Relaxed structures from a DFT study of interstitial C near the interface of Al2O3 on 4H-SiC(0001)

They can include metastable forms and reference structures, such as a clean host or a free molecule. Learned potentials proposed many of the starting structures, and made any amorphous part.

A periodic cell (Al50C76H4O81Si75, charge -4), relaxed in r2SCAN:
286
Lattice="11.0974 0 0 -0.4268 11.0892 0 0.2194 0.2714 24.2736" pbc="T T T"
C 0.05 0.165 0.132
C 8.182 0.772 0.147
C 2.307 2.329 0.2
C 7.331 3.731 0.247
C 4.337 4.472 0.178
C 6.531 6.668 0.203
C 0.47 8.233 0.18
C 2.647 10.348 0.249
C 5.215 1.493 0.297
C 10.328 3.101 0.263
C 1.319 5.211 0.321
C 3.504 7.498 0.341
C 8.724 8.943 0.257
C 5.621 9.597 0.293
C 9.479 5.989 0.437
Si 6.503 0.243 0.82
Si 3.498 0.978 0.815
Si 0.51 1.852 0.767
Si 8.63 2.513 0.792
Si 5.62 3.253 0.822
Si 4.796 6.186 0.782
Si 1.733 7.013 0.805
Si 6.943 8.405 0.814
Si 0.903 9.956 0.759
Si 9.07 10.714 0.815
Si 2.679 4.025 0.922
Si 7.759 5.445 0.889
Si 9.955 7.71 0.947
Si 10.721 4.737 1.015
Si 3.93 9.204 0.978
C 0.531 1.805 2.728
C 8.614 2.51 2.742
C 4.773 6.217 2.734
C 1.773 6.96 2.749
C 6.938 8.422 2.748
C 0.908 9.933 2.733
C 9.044 10.667 2.746
C 6.483 0.291 2.752
C 3.488 1.04 2.753
C 5.617 3.256 2.753
C 2.639 4.013 2.805
C 7.75 5.464 2.797
C 9.904 7.706 2.832
C 3.919 9.186 2.849
C 10.742 4.745 2.872
Si 1.779 0.553 3.363
Si 9.904 1.3 3.359
Si 6.905 2.019 3.364
Si 3.918 2.76 3.384
Si 0.934 3.504 3.415
Si 9.02 4.228 3.414
Si 6.036 4.979 3.388
Si 3.067 5.747 3.382
Si 0.082 6.476 3.434
Si 8.19 7.194 3.406
Si 5.21 7.937 3.381
Si 2.188 8.697 3.38
Si 10.32 9.444 3.39
Si 7.34 10.159 3.37
Si 4.345 10.912 3.402
C 1.768 0.547 5.288
C 9.883 1.295 5.285
C 6.887 2.023 5.288
C 3.904 2.765 5.301
C 0.921 3.502 5.317
C 9.016 4.238 5.318
C 6.029 4.984 5.302
C 3.051 5.734 5.302
C 0.068 6.468 5.331
C 8.171 7.199 5.316
C 5.19 7.936 5.302
C 2.187 8.681 5.302
C 10.304 9.431 5.301
C 7.319 10.155 5.29
C 4.329 10.905 5.309
Si 6.461 0.297 5.913
Si 3.469 1.041 5.915
Si 0.49 1.774 5.914
Si 8.588 2.514 5.917
Si 5.61 3.258 5.917
Si 2.627 4.003 5.92
Si 10.731 4.735 5.926
Si 7.736 5.474 5.927
Si 4.755 6.218 5.931
Si 1.772 6.96 5.936
Si 9.878 7.705 5.924
Si 6.888 8.434 5.928
Si 3.901 9.173 5.917
Si 0.912 9.914 5.918
Si 9.023 10.658 5.909
C 6.44 0.29 7.809
C 3.457 1.037 7.812
C 0.475 1.769 7.812
C 8.567 2.511 7.82
C 5.6 3.262 7.819
C 2.613 3.999 7.822
C 10.717 4.732 7.821
C 7.731 5.477 7.821
C 4.742 6.215 7.837
C 1.762 6.949 7.836
C 9.866 7.702 7.813
C 6.87 8.433 7.83
C 3.888 9.171 7.831
C 0.904 9.901 7.818
C 9.008 10.653 7.806
Si 8.135 0.776 8.439
Si 5.167 1.534 8.435
Si 2.182 2.272 8.438
Si 10.28 2.998 8.429
Si 9.437 5.98 8.446
Si 8.578 8.928 8.45
Si 10.719 11.127 8.441
Si 7.298 3.765 8.47
Si 4.318 4.486 8.465
Si 1.325 5.223 8.46
Si 6.454 6.703 8.47
Si 3.463 7.45 8.479
Si 0.473 8.173 8.461
Si 5.589 9.662 8.483
Si 2.602 10.403 8.46
C 8.102 0.763 10.331
C 5.146 1.541 10.307
C 2.169 2.275 10.341
C 10.255 2.984 10.313
C 9.44 5.993 10.32
C 8.565 8.931 10.33
C 10.711 11.109 10.337
C 7.29 3.777 10.397
C 4.299 4.478 10.374
C 1.305 5.207 10.368
C 6.45 6.696 10.361
C 3.447 7.449 10.39
C 0.47 8.155 10.363
C 5.571 9.659 10.411
C 2.586 10.408 10.367
Si 3.448 1.053 10.944
Si 0.454 1.76 10.904
Si 8.541 2.48 10.886
Si 8.98 10.646 10.94
Si 6.381 0.309 11.011
Si 5.575 3.245 10.999
Si 2.581 3.992 10.969
Si 10.669 4.722 10.954
Si 7.769 5.525 11.036
Si 4.746 6.211 10.978
Si 1.741 6.915 10.997
Si 9.843 7.713 10.983
Si 6.867 8.418 11.02
Si 3.86 9.179 11.03
Si 0.887 9.87 10.986
H 0.463 1.741 12.382
O 8.43 2.34 12.53
O 10.539 4.659 12.539
H 4.729 6.186 12.468
O 3.503 1.128 12.604
O 5.539 3.121 12.65
O 2.599 3.984 12.637
O 9.737 7.878 12.631
O 6.923 8.282 12.613
O 0.854 9.66 12.634
O 9.046 10.723 12.574
O 6.163 0.458 12.652
O 8.001 5.68 12.665
O 1.825 6.865 12.662
O 3.732 9.31 12.674
Al 6.884 2.28 13.634
Al 8.081 7.414 13.624
Al 4.213 10.983 13.643
Al 3.585 2.725 13.73
Al 9.249 4.233 13.679
Al 9.52 1.067 13.766
Al 2.023 8.518 13.761
Al 10.199 9.385 13.761
Al 2.456 5.467 13.975
O 10.21 2.69 14.187
O 10.499 11.15 14.406
O 7.633 3.754 14.452
O 7.912 1.021 14.624
O 2.667 10.247 14.631
O 4.747 1.686 14.69
O 1.97 1.896 14.701
O 3.703 4.313 14.713
O 8.743 8.817 14.679
O 2.819 7.113 14.796
O 0.465 8.631 14.832
Al 1.121 11.207 14.874
O 1.084 4.701 15.007
O 9.566 5.408 15.021
Al 0.59 2.957 15.064
O 5.199 10.38 15.14
O 7.383 6.816 15.195
Al 7.473 5.092 15.635
Al 11.021 5.7 15.925
Al 6.626 11.221 15.863
Al 3.892 9.664 16.163
Al 8.175 8.385 16.328
O 5.993 4.228 16.433
Al 4.271 4.446 16.383
Al 4.627 1.522 16.466
Al 3.014 7.201 16.588
O 0.645 10.733 16.572
O 11.009 2.504 16.674
Al 0.475 8.682 16.7
O 4.665 8.139 16.849
O 6.331 1.484 16.876
O 0.977 6.82 16.91
O 2.369 8.893 16.856
O 7.423 10.046 16.913
O 3.483 11.15 17.082
O 3.776 2.897 17.201
O 8.177 4.639 17.249
O 3.53 5.708 17.224
O 9.8 8.442 17.166
Al 0.167 0.931 17.513
Al 7.031 3.109 17.541
O 10.42 5.168 17.571
O 7.435 7.355 17.733
Al 9.848 3.455 17.757
O 8.565 2.286 17.913
Al 1.955 10.636 17.959
O 1.738 1.26 18.244
Al 8.764 6.146 18.241
Al 5.703 7.792 18.282
Al 2.498 2.856 18.41
O 9.68 11.233 18.535
O 1.396 4.204 18.562
Al 0.701 5.899 18.596
O 0.682 9.144 18.597
Al 7.28 10.321 18.736
O 5.712 9.533 18.946
Al 10.047 8.863 19.11
O 6.391 3.418 19.233
O 10.111 6.933 19.277
O 10.434 2.757 19.367
Al 9.269 1.369 19.53
O 5.581 6.344 19.467
O 2.645 10.261 19.518
O 8.309 9.205 19.584
O 7.551 0.774 19.668
O 8.347 5.333 19.752
O 1.649 6.809 19.756
O 3.806 8.207 19.853
Al 2.011 8.57 19.855
Al 6.648 5.022 19.965
Al 4.357 10.184 19.952
O 4.86 0.968 20.068
O 2.52 2.768 20.176
Al 0.793 3.313 20.24
Al 6.219 2.035 20.395
Al 4.478 6.939 20.81
O 0.366 4.888 20.871
O 10.315 9.187 20.896
Al 9.617 6.111 20.978
Al 3.57 1.792 21.198
O 9.624 0.824 21.402
Al 8.591 9.083 21.404
O 4.862 3.032 21.495
Al 1.474 6.231 21.513
O 3.424 5.709 21.589
O 8.352 7.28 21.638
O 1.77 8.515 21.682
O 4.472 10.093 21.713
O 0.836 11.14 21.677
O 7.367 2.257 21.824
O 6.607 5.07 21.781
O 5.768 7.714 21.778
C 2.117 11.247 21.783
O 0.392 2.614 21.881
O 10.922 6.901 21.974
O 7.202 10.128 22.022
O 9.278 4.615 22.124
Al 8.17 0.723 22.41
Al 11.096 0.991 22.404
Al 0.037 8.597 22.405
Al 4.022 4.231 22.545
Al 6.963 6.694 22.511
Al 7.728 3.869 22.564
Al 5.684 9.312 22.647
Al 2.936 9.676 22.606
Al 10.938 4.101 22.651
O 2.893 2.842 23.044
O 9.395 9.213 23.118
O 1.3 5.203 23.152
O 3.842 8.216 23.235
H 5.429 1.774 23.474
H 9.773 6.293 23.624

A periodic cell (Al50C76H4O81Si75, charge -1, net moment 1 μB), relaxed in r2SCAN:
286
Lattice="11.0974 0 0 -0.4268 11.0892 0 0.2194 0.2714 24.2736" pbc="T T T"
C 0.4 8.163 0.15
C 11.069 0.032 0.199
C 8.122 0.749 0.187
C 2.203 2.362 0.204
C 10.31 3.054 0.184
C 7.297 3.719 0.215
C 4.284 4.464 0.205
C 6.475 6.662 0.233
C 2.56 10.332 0.248
C 5.152 1.484 0.306
C 3.437 7.5 0.319
C 5.543 9.593 0.3
C 1.274 5.194 0.37
C 9.433 5.954 0.427
C 8.606 8.963 0.359
Si 3.454 0.951 0.845
Si 0.434 1.752 0.757
Si 8.582 2.486 0.786
Si 5.587 3.241 0.836
Si 4.742 6.187 0.804
Si 0.837 9.896 0.822
Si 6.443 0.228 0.859
Si 7.705 5.426 0.907
Si 1.702 6.992 0.859
Si 6.852 8.401 0.869
Si 8.986 10.696 0.944
Si 2.661 4.017 1.001
Si 10.677 4.696 1.04
Si 9.87 7.688 0.955
Si 3.869 9.192 1.004
C 0.473 1.779 2.714
C 8.578 2.505 2.731
C 4.719 6.214 2.742
C 6.429 0.282 2.77
C 3.429 1.033 2.751
C 5.578 3.249 2.753
C 2.597 4.004 2.843
C 7.704 5.453 2.8
C 1.725 6.951 2.77
C 9.851 7.69 2.829
C 6.875 8.416 2.777
C 0.86 9.893 2.755
C 8.986 10.664 2.821
C 10.691 4.718 2.876
C 3.863 9.178 2.858
Si 1.722 0.532 3.378
Si 9.855 1.297 3.397
Si 6.866 2.013 3.377
Si 3.883 2.75 3.409
Si 0.886 3.479 3.431
Si 8.97 4.217 3.433
Si 5.99 4.975 3.402
Si 3.024 5.741 3.418
Si 0.03 6.46 3.449
Si 8.136 7.184 3.425
Si 5.157 7.93 3.413
Si 2.143 8.681 3.421
Si 10.267 9.424 3.427
Si 7.28 10.15 3.418
Si 4.298 10.902 3.425
C 1.727 0.541 5.291
C 9.845 1.298 5.305
C 6.855 2.022 5.292
C 3.87 2.758 5.308
C 0.882 3.493 5.322
C 8.977 4.235 5.325
C 5.99 4.983 5.306
C 3.014 5.731 5.317
C 0.028 6.46 5.335
C 8.132 7.196 5.323
C 5.148 7.935 5.316
C 2.15 8.675 5.321
C 10.266 9.422 5.32
C 7.275 10.152 5.315
C 4.288 10.904 5.317
Si 6.424 0.299 5.931
Si 3.431 1.038 5.93
Si 0.454 1.772 5.935
Si 8.552 2.515 5.938
Si 5.578 3.257 5.927
Si 2.589 3.997 5.932
Si 10.693 4.729 5.941
Si 7.699 5.473 5.941
Si 4.72 6.217 5.947
Si 9.839 7.697 5.942
Si 6.85 8.43 5.949
Si 3.864 9.171 5.938
Si 0.875 9.909 5.936
Si 8.985 10.657 5.929
Si 1.732 6.954 5.954
C 6.414 0.297 7.82
C 3.429 1.043 7.818
C 0.451 1.774 7.824
C 8.54 2.518 7.832
C 5.574 3.267 7.82
C 2.584 4.001 7.827
C 10.688 4.734 7.829
C 7.702 5.482 7.827
C 4.717 6.221 7.84
C 1.732 6.95 7.843
C 9.838 7.703 7.823
C 6.843 8.436 7.84
C 3.861 9.176 7.839
C 0.879 9.905 7.826
C 8.98 10.659 7.818
Si 5.141 1.541 8.439
Si 10.255 3.003 8.443
Si 10.695 11.134 8.449
Si 8.113 0.787 8.453
Si 2.158 2.276 8.453
Si 7.272 3.773 8.476
Si 4.291 4.494 8.461
Si 1.297 5.224 8.469
Si 9.409 5.983 8.458
Si 6.428 6.708 8.481
Si 3.437 7.453 8.479
Si 0.447 8.178 8.466
Si 8.552 8.934 8.46
Si 5.566 9.667 8.488
Si 2.579 10.411 8.465
C 8.094 0.783 10.348
C 5.135 1.555 10.309
C 10.238 2.995 10.325
C 9.42 6.002 10.331
C 8.549 8.944 10.338
C 10.699 11.122 10.337
C 2.158 2.285 10.361
C 7.271 3.794 10.4
C 4.281 4.494 10.36
C 1.286 5.214 10.377
C 6.431 6.709 10.371
C 3.428 7.457 10.385
C 0.455 8.169 10.365
C 5.558 9.672 10.408
C 2.576 10.423 10.37
Si 0.437 1.771 10.912
Si 8.523 2.506 10.904
Si 8.973 10.66 10.941
Si 6.379 0.322 10.997
Si 3.445 1.065 10.958
Si 5.559 3.267 10.97
Si 2.572 4.008 10.965
Si 10.65 4.732 10.968
Si 4.727 6.222 10.975
Si 1.723 6.925 10.987
Si 9.83 7.724 10.977
Si 6.851 8.432 11.023
Si 3.849 9.184 11.005
Si 0.878 9.888 10.972
Si 7.749 5.54 11.051
H 0.449 1.742 12.392
H 4.696 6.191 12.467
O 6.184 0.462 12.642
O 3.554 1.144 12.626
O 8.413 2.429 12.559
O 5.497 3.169 12.635
O 2.655 4.022 12.64
O 10.523 4.668 12.554
O 9.742 7.894 12.628
O 6.911 8.31 12.62
O 0.873 9.696 12.626
O 9.077 10.747 12.576
O 7.978 5.693 12.686
O 1.818 6.879 12.655
O 3.73 9.306 12.659
Al 3.809 2.841 13.634
Al 8.105 7.458 13.592
Al 4.256 10.95 13.576
Al 6.835 2.279 13.691
Al 9.222 4.175 13.659
Al 2.063 8.536 13.694
Al 10.229 9.425 13.727
Al 9.561 1.08 13.766
Al 2.493 5.492 13.925
O 10.24 2.694 14.199
O 10.54 11.171 14.413
O 7.607 3.753 14.526
O 7.964 1.026 14.611
O 4.976 1.812 14.635
O 2.741 10.265 14.63
O 3.791 4.405 14.712
O 2.918 7.153 14.726
O 8.769 8.88 14.652
O 2.034 1.892 14.754
O 0.514 8.656 14.79
Al 1.176 11.226 14.827
Al 0.648 2.956 15.039
O 1.124 4.719 14.989
O 9.547 5.379 15.029
O 5.257 10.427 15.135
O 7.459 6.891 15.218
Al 7.6 5.158 15.642
Al 6.718 11.229 15.85
Al 11.025 5.708 15.873
Al 3.942 9.699 16.112
Al 8.191 8.377 16.259
Al 4.78 1.526 16.37
Al 4.317 4.519 16.386
Al 3.038 7.264 16.48
O 0.7 10.701 16.544
O 6.059 4.443 16.567
Al 0.507 8.703 16.626
O 11.068 2.503 16.669
O 1.068 6.879 16.739
O 4.689 8.085 16.823
O 6.459 1.534 16.865
O 2.426 8.937 16.866
O 7.455 10.033 16.925
O 3.571 11.2 17.04
O 3.943 2.905 17.096
O 9.827 8.449 17.109
O 3.251 5.68 17.245
O 8.346 4.699 17.265
Al 0.224 0.914 17.447
Al 7.138 3.175 17.53
O 10.696 5.188 17.612
O 7.473 7.394 17.744
Al 9.99 3.502 17.789
Al 2.04 10.613 17.877
O 8.664 2.364 17.991
O 1.788 1.204 18.231
Al 1.441 5.686 18.155
Al 5.76 7.752 18.239
Al 2.734 2.671 18.286
Al 8.812 6.217 18.27
O 1.606 3.976 18.51
O 9.792 11.175 18.517
O 0.681 9.092 18.62
Al 7.309 10.269 18.726
Al 10.016 8.908 18.941
O 5.766 9.444 18.98
O 6.422 3.392 19.237
O 10.573 2.704 19.38
O 5.557 6.322 19.44
O 9.884 7.145 19.385
O 2.711 10.232 19.427
Al 9.398 1.329 19.518
O 7.677 0.734 19.592
O 1.684 6.646 19.654
O 8.414 9.307 19.676
O 8.315 5.367 19.753
Al 2.011 8.54 19.793
O 3.783 8.171 19.893
Al 4.377 10.07 19.939
O 5.065 0.88 20.036
O 2.878 2.666 20.017
Al 6.632 5.006 19.953
Al 1.074 3.055 20.066
Al 6.475 1.912 20.252
Al 4.491 6.907 20.814
Al 9.477 6.226 20.92
Al 3.847 1.695 21.046
O 0.739 4.357 21.135
Al 1.585 5.898 21.339
O 10.368 9.388 21.299
O 0.932 1.779 21.361
O 9.618 0.713 21.469
Al 8.521 9.143 21.476
O 3.441 5.63 21.558
O 1.761 8.775 21.597
O 4.863 2.937 21.722
O -0.037 6.716 21.736
O 4.343 10.149 21.727
O 2.669 0.482 21.807
C 1.368 0.682 21.788
O 7.446 2.271 21.756
O 6.613 5.101 21.769
O 8.367 7.356 21.79
O 5.733 7.734 21.793
O 9.32 4.652 22.041
O 7.066 10.179 21.98
Al 0.235 8.311 22.393
Al 8.15 0.737 22.46
Al 7.746 3.887 22.525
Al 10.394 10.891 22.477
Al 3.979 4.179 22.614
Al 6.915 6.715 22.563
Al 2.86 9.791 22.641
Al 10.934 4.195 22.683
Al 5.585 9.344 22.656
O 2.643 2.961 23.123
O 1.294 5.262 23.241
O 3.723 8.233 23.214
O 9.188 9.471 23.23
H 5.388 1.764 23.483
H 9.688 6.242 23.613

A periodic cell (Al50C76H4O81Si75, charge -2), relaxed in r2SCAN:
286
Lattice="11.0974 0 0 -0.4268 11.0892 0 0.2194 0.2714 24.2736" pbc="T T T"
C 0.418 8.161 0.116
C 11.093 0.023 0.231
C 8.144 0.741 0.231
C 2.287 2.283 0.159
C 10.32 3.046 0.187
C 7.315 3.71 0.24
C 4.31 4.456 0.215
C 6.486 6.661 0.243
C 2.59 10.304 0.241
C 5.188 1.464 0.309
C 3.457 7.479 0.338
C 5.558 9.582 0.307
C 1.303 5.184 0.369
C 9.447 5.949 0.422
C 8.608 8.966 0.389
Si 0.48 1.764 0.706
Si 3.466 0.944 0.817
Si 8.602 2.486 0.804
Si 5.601 3.23 0.838
Si 4.754 6.174 0.814
Si 1.709 6.968 0.839
Si 0.866 9.888 0.817
Si 6.459 0.217 0.876
Si 2.65 3.981 0.938
Si 7.719 5.423 0.91
Si 9.884 7.686 0.936
Si 6.857 8.397 0.887
Si 10.701 4.697 1.03
Si 3.878 9.174 1.004
Si 9.007 10.695 0.977
C 3.453 1.014 2.744
C 0.497 1.776 2.695
C 8.594 2.501 2.744
C 4.733 6.203 2.748
C 6.444 0.272 2.784
C 5.592 3.238 2.756
C 2.609 3.982 2.808
C 7.717 5.449 2.804
C 1.735 6.943 2.761
C 9.865 7.687 2.819
C 6.885 8.41 2.792
C 0.878 9.881 2.752
C 9.003 10.66 2.843
C 10.704 4.713 2.87
C 3.878 9.167 2.863
Si 1.743 0.528 3.362
Si 9.879 1.297 3.394
Si 6.879 2.006 3.381
Si 3.89 2.736 3.393
Si 0.904 3.471 3.416
Si 8.984 4.213 3.432
Si 6.002 4.965 3.401
Si 3.031 5.721 3.396
Si 0.043 6.455 3.44
Si 8.149 7.18 3.424
Si 5.166 7.921 3.417
Si 2.158 8.669 3.416
Si 10.285 9.417 3.426
Si 7.293 10.144 3.427
Si 4.307 10.893 3.425
C 1.736 0.537 5.283
C 9.857 1.297 5.305
C 6.864 2.018 5.295
C 3.878 2.754 5.301
C 0.891 3.49 5.314
C 8.985 4.234 5.326
C 5.999 4.979 5.306
C 3.019 5.722 5.305
C 0.035 6.457 5.33
C 8.142 7.193 5.323
C 5.156 7.929 5.32
C 2.158 8.669 5.318
C 10.275 9.417 5.32
C 7.284 10.149 5.322
C 4.297 10.898 5.32
Si 6.43 0.295 5.933
Si 3.438 1.034 5.923
Si 0.464 1.77 5.929
Si 8.56 2.513 5.937
Si 5.584 3.253 5.925
Si 2.597 3.992 5.925
Si 10.701 4.726 5.936
Si 7.706 5.47 5.94
Si 4.724 6.21 5.941
Si 1.74 6.948 5.946
Si 9.848 7.694 5.941
Si 6.857 8.426 5.949
Si 3.871 9.167 5.936
Si 0.884 9.906 5.931
Si 8.994 10.655 5.928
C 6.417 0.298 7.821
C 3.432 1.042 7.813
C 0.454 1.776 7.82
C 8.542 2.52 7.832
C 5.576 3.267 7.819
C 2.586 4 7.822
C 10.69 4.735 7.825
C 7.705 5.483 7.828
C 4.717 6.218 7.837
C 1.734 6.949 7.839
C 9.84 7.705 7.822
C 6.846 8.436 7.839
C 3.863 9.174 7.835
C 0.881 9.906 7.823
C 8.984 10.662 7.819
Si 5.143 1.542 8.438
Si 2.16 2.276 8.447
Si 10.256 3.005 8.441
Si 10.697 11.136 8.447
Si 8.114 0.79 8.456
Si 7.273 3.776 8.48
Si 4.293 4.492 8.461
Si 1.298 5.224 8.464
Si 9.411 5.986 8.459
Si 6.428 6.709 8.479
Si 3.438 7.452 8.476
Si 0.448 8.18 8.463
Si 8.555 8.937 8.46
Si 5.566 9.667 8.484
Si 2.581 10.41 8.46
C 5.133 1.559 10.306
C 10.234 3.001 10.322
C 9.416 6.012 10.334
C 8.545 8.955 10.338
C 10.696 11.129 10.337
C 8.089 0.792 10.353
C 2.155 2.285 10.353
C 7.267 3.804 10.406
C 4.278 4.495 10.361
C 1.28 5.217 10.37
C 6.425 6.718 10.368
C 3.423 7.458 10.381
C 0.45 8.175 10.363
C 5.55 9.674 10.398
C 2.574 10.423 10.361
Si 3.443 1.063 10.948
Si 0.435 1.778 10.91
Si 8.519 2.517 10.911
Si 8.969 10.673 10.947
Si 6.37 0.321 10.998
Si 5.553 3.268 10.983
Si 2.566 4.008 10.958
Si 10.643 4.737 10.967
Si 4.722 6.225 10.974
Si 1.716 6.928 10.98
Si 9.824 7.736 10.984
Si 6.843 8.444 11.016
Si 3.843 9.186 11.006
Si 0.877 9.895 10.969
Si 7.742 5.557 11.056
H 0.441 1.759 12.39
H 4.692 6.195 12.465
O 6.167 0.437 12.632
O 3.541 1.13 12.61
O 8.417 2.456 12.568
O 5.489 3.164 12.642
O 2.621 4.013 12.628
O 10.504 4.67 12.552
O 1.797 6.882 12.646
O 9.729 7.928 12.633
O 6.896 8.347 12.612
O 0.87 9.712 12.621
O 9.073 10.778 12.582
O 7.96 5.744 12.684
O 3.717 9.3 12.659
Al 8.086 7.517 13.606
Al 4.262 10.963 13.59
Al 6.828 2.356 13.707
Al 3.698 2.784 13.67
Al 9.213 4.212 13.684
Al 2.046 8.541 13.69
Al 10.21 9.463 13.731
Al 9.537 1.117 13.786
Al 2.45 5.48 13.918
O 10.222 2.725 14.25
O 10.537 11.208 14.414
O 7.587 3.83 14.519
O 7.92 1.08 14.597
O 4.919 1.79 14.64
O 2.737 10.266 14.631
O 2.065 1.899 14.672
O 3.718 4.371 14.712
O 2.876 7.139 14.722
O 8.747 8.941 14.656
O 0.496 8.695 14.783
Al 1.171 11.223 14.832
Al 0.668 2.939 15.034
O 1.082 4.712 14.956
O 9.499 5.452 15.006
O 7.395 6.998 15.225
O 5.251 10.444 15.158
Al 7.559 5.271 15.632
Al 7.117 0.232 15.873
Al 10.979 5.682 15.873
Al 3.922 9.693 16.108
Al 8.115 8.48 16.277
Al 4.739 1.516 16.382
Al 4.249 4.48 16.38
O 5.981 4.406 16.486
Al 2.98 7.253 16.477
Al 0.466 8.686 16.618
O 0.714 10.706 16.556
O 0.153 2.388 16.675
O 0.997 6.874 16.733
O 4.618 8.096 16.818
O 2.38 8.925 16.848
O 6.396 1.558 16.897
O 7.477 10.16 16.933
O 3.883 2.875 17.124
O 9.776 8.535 17.11
O 3.542 11.181 17.06
O 3.169 5.644 17.222
O 8.135 5.094 17.3
Al 0.285 0.856 17.524
O 8.69 2.572 17.476
Al 7.122 3.284 17.451
O 10.797 4.998 17.514
Al 10.157 3.365 17.764
O 7.279 7.669 17.831
Al 2.04 10.535 17.909
Al 1.417 5.577 18.119
O 1.821 1.118 18.373
Al 2.778 2.591 18.405
Al 8.484 6.435 18.372
Al 5.503 7.855 18.379
O 1.604 3.872 18.577
O 0.702 9.065 18.627
O 9.893 11.076 18.618
Al 7.286 10.323 18.723
Al 10.007 8.983 18.926
O 5.7 9.614 19.005
O 6.503 3.396 19.206
O 10.528 2.541 19.375
O 9.786 7.211 19.354
O 2.774 10.127 19.427
O 7.78 0.858 19.538
O 5.579 6.248 19.459
O 1.653 6.553 19.622
O 3.856 7.961 19.625
Al 2.084 8.429 19.724
O 8.41 9.409 19.728
Al 9.556 1.082 19.806
O 8.265 5.434 19.824
Al 6.62 4.962 20.009
Al 4.401 10.324 19.971
O 2.884 2.658 20.136
Al 1.059 2.964 20.103
O 5.053 0.998 20.212
Al 6.507 1.99 20.298
Al 4.504 6.855 20.788
Al 9.465 6.252 20.909
O 0.691 4.278 21.137
Al 3.816 1.855 21.339
Al 1.58 5.813 21.319
O 0.908 1.662 21.358
O 10.395 9.346 21.364
O 1.85 8.651 21.54
Al 8.525 9.162 21.512
O 9.643 0.617 21.567
O 5.038 3.099 21.631
O 3.443 5.625 21.561
O -0.033 6.673 21.681
O 4.337 10.067 21.705
O 2.675 0.402 21.802
C 1.38 0.58 21.808
O 7.521 2.256 21.798
O 6.632 5.112 21.828
O 8.383 7.387 21.827
O 5.734 7.715 21.765
O 7.035 10.196 21.976
O 9.311 4.668 22.056
Al 0.315 8.241 22.345
Al 8.147 0.706 22.542
Al 7.762 3.89 22.561
Al 4.091 4.231 22.612
Al 6.926 6.727 22.572
Al 2.868 9.737 22.636
Al 10.433 10.799 22.59
Al 10.913 4.216 22.701
Al 5.579 9.31 22.663
O 2.918 2.815 22.984
O 1.293 5.231 23.209
O 3.766 8.213 23.228
O 9.124 9.545 23.262
H 5.454 1.743 23.485
H 9.687 6.24 23.608
